Simulation summary

1. Ti₂HfMoC₄ in C2/m, in the Ti₂VMoC₄ lattice: DFT (PBEsol) elastic Debye temperature 812.1 K
2. Ir₂Pt in P3̄m1: DFT (PBEsol) elastic Debye temperature 378.0 K
3. NbW₅Mo in Fmm2: DFT (PBEsol) elastic Debye temperature 379.7 K
4. YSbS in P4/nmm: PET-OMAD-S (machine-learned potential) elastic Debye temperature 312.5 K
5. Pt₃Cu₃Al₂ in Pmmm: DFT (PBEsol) elastic Debye temperature 357.5 K
6. 2H-LiTaSe2 in P63/mmc: optB88-vdW elastic Debye temperature 316.5 K
7. Cs2MnF4 in I4/mmm: HISS (remark: not the ground state) elastic Debye temperature 223.6 K
8. GaAl₄PAs₄ in Imm2: PET-OMAD-S (machine-learned potential) elastic Debye temperature 367.8 K
9. Pd₂CuSn in P4/mmm: r2SCAN meta-GGA elastic Debye temperature 291.8 K
10. MgCd₂Sn₂Se₅ in R3m, R3m-type order, 30% pairs of dissimilar atoms: PET-OMAD-S (machine-learned potential) elastic Debye temperature 231.1 K
11. Ti₂BAs in Cmcm: DFT (PBEsol) elastic Debye temperature 595.8 K
12. AuScO₂ in R3̄m: DFT (PBEsol) elastic Debye temperature 319.8 K
13. magnesium germanium arsenide (MgGeAs₂) in P4̄m2: DFT (PBEsol) elastic Debye temperature 250.5 K
14. NbV₅ in Cmmm: r2SCAN meta-GGA elastic Debye temperature 281.4 K
15. MgIn₂Se₂S₂ in C2: r2SCAN meta-GGA elastic Debye temperature 222.3 K
16. CdPtPd2 in P4/mmm: DFT (PBEsol) elastic Debye temperature 250.1 K
17. W₂GaC in R3m: DFT (PBEsol) elastic Debye temperature 358.9 K
18. YMnRh₂ in Pmmm: PET-OMat-S (machine-learned potential) elastic Debye temperature 323.7 K
19. Ba2Li2HfS5 in C2/m: DFT (PBEsol) elastic Debye temperature 281.9 K, hole mass (harmonic mean over directions) 0.651 m_e
20. Os3Pd4 in C2/m, on the lattice of Fe3Pd4: r2SCAN meta-GGA elastic Debye temperature 397.1 K
21. thortveitite-type yttrium disilicate: DFT (PBEsol) elastic Debye temperature 545.3 K
22. CdTeSe₂ in C2/m: r²SCAN+D3(BJ) elastic Debye temperature 211.8 K
23. FrCsMnF5 in Pmmm, on the lattice of FrRbMnF5: r2SCAN meta-GGA elastic Debye temperature 212.9 K
24. La₄SbP₂S in P2/m: DFT (PBEsol) elastic Debye temperature 294.9 K
25. Rb₂PbSe₂O₈ in R3̄m: DFT (PBEsol) elastic Debye temperature 239.9 K
26. scheelite-type CaMoO4 in I41/a: rVV10 elastic Debye temperature 431.8 K [expt.: Debye temperature = 432.8 K (298 K, from elastic constants, Hill average from single-crystal elastic constants, ultrasonic pulse)]
27. Hf₂PtSi₂ in C2/m: DFT (PBEsol) elastic Debye temperature 322.3 K
28. MoTeSe in Pmn2₁: r2SCAN meta-GGA elastic Debye temperature 377.2 K
29. Pd₃Cu₃Ga₂ in Pmmm: r2SCAN meta-GGA elastic Debye temperature 339.2 K
30. Ta₂TiMo₉ in Immm: DFT (PBEsol) elastic Debye temperature 418.8 K
31. KScTe₂ in P6₃/mmc: DFT (PBEsol) elastic Debye temperature 217.2 K
32. Ca₂SnTe₃ in P3̄m1: r2SCAN meta-GGA elastic Debye temperature 235.9 K